DFT results

r2SCAN+rVV10 run on Mo(110), with half a layer of O in threefold hollows (2×1), I atom (bonded to 3 Mo of the surface; one of 2 alike) of reacted SiH2I2 (split into SiH2 (on O) and 2 × I (on Mo)), coverage 0.89 per nm² (remark: other products may be lower) finished: min. I-Mo bond length (to surface) = 2.80 Å, maximum I–Mo bond distance to the substrate = 3.05 Å, z coordinate relative to the highest non-hydrogen atom of the slab without adsorbate = 1.3 Å